Li4Fe3Cr3Nb2O16 (Cm), (100) surface
functional: r2SCAN+U
surface energy: 0.88 J/m²

wurtzite-derived Mg₂SbN₃(110) surface (Cmc2₁, no. 36)
functional: r²SCAN
surface energy: 1.76 J/m²

tetragonal Sn₂GaTa₅(110) surface (I4/mcm, no. 140), sites: 1
functional: RPA, on RPBE's structures
adsorption energy of H in the RPA: -1.00 eV

triclinic Ta₂₇S₅₀ (P1, no. 1)
functional: r²SCAN
volume: 19.2 Å³ per atom

rhombohedral Al₂MgAs₂(101̄7) surface (R3̄m, no. 166)
functional: r²SCAN
surface energy: 0.68 J/m²

orthorhombic V₂TiN(010) surface (C222₁, no. 20)
functional: r²SCAN
surface energy: 2.61 J/m²

CaZrSi2O7 (C2)
functional: HSEsol
computed least direct gap: 6.65 eV
density: 3.71 g/cm³
energy above competing phases: 12 meV/atom
experiment: density 3.624 g/cm³ (gittinsite, calculated from cell, X-ray)

hexagonal InScY (P6₃/mmc, no. 194)
functional: r2SCAN+rVV10
mean surface energy of the equilibrium shape: 1.25 J/m²
flatness of the equilibrium shape: 1
elongation of the equilibrium shape: 1.18
sphericity of the equilibrium shape: 0.93
formation energy of a 5 nm particle: -0.216 eV per atom

monoclinic Lu₂O₄ (C2/m, no. 12)
functional: HSE
computed band gap: 5.93 eV

tetragonal In₃ZnSr (I4mm, no. 107)
functional: r²SCAN
magnetic moment: 0.00 μB per atom

monoclinic Sb₄TeO₁₆P₃ (Cm, no. 8)
functional: HSE
computed least direct gap: 2.20 eV

rhombohedral MoLi₂O₄ (R3̄, no. 148), H interstitial
functional: derived from HSE06, and from the study of a defect (r2SCAN, against HSE06's band edges)
formation energy of H⁺ at hydrogen's donor level: 1.92 eV

orthorhombic SnCu₂K₂Te₄ (Fmm2, no. 42)
functional: r2SCAN+rVV10
formation energy: -0.56 eV per atom

orthorhombic Hg₃Te₂S (Imm2, no. 44), neutral Hg vacancy defect
functional: r2SCAN+rVV10
change of the net moment by a vacancy: 0.00 μB

tetragonal Zr₃Se(001) surface (P4₂/n, no. 86)
functional: r²SCAN
work function: 3.49 eV

orthorhombic Zn₂SiO₄ (Pbca, no. 61), Li substituting for Zn
functional: r2SCAN, against HSE06's band edges
dopant acceptor level above the valence-band top: 1.46 eV

monoclinic SnPbS₂(001) surface (P2₁/m, no. 11)
functional: r2SCAN+rVV10
ionization energy: 3.87 eV

tetragonal FeMn₂Ge₅ (P4̄n2, no. 118)
functional: r²SCAN
energy of the cheapest swap of two unlike atoms: -0.06 eV

monoclinic OsTh₃Te₂(131) surface (C2/m, no. 12)
functional: r2SCAN+rVV10
work function: 3.36 eV

monoclinic Sc₅C (C2/m, no. 12)
functional: r²SCAN
magnetic moment: 0.00 μB per atom

monoclinic IrY₂O₆(102̄) surface (P2₁/c, no. 14)
functional: HSE06, as a correction to r2SCAN+rVV10
ionisation energy by HSE06: 7.47 eV
electron affinity by HSE06 at the most stable face: 5.67 eV

orthorhombic ZrPbO₃ (Pbam, no. 55), Fe substituting for Zr
functional: the study of a defect (r2SCAN, along one configuration coordinate)
width of the defect's emission band at half its height, at 300 K: 0.60 eV
defect's Huang-Rhys factor: 13.8

tetragonal Be₂Ta₃ (P4/mbm, no. 127)
functional: r²SCAN
volume: 14.1 Å³ per atom

Sc2GeSe4 (Fd-3m)
functional: r2SCAN+rVV10
volume: 25.4 Å³ per atom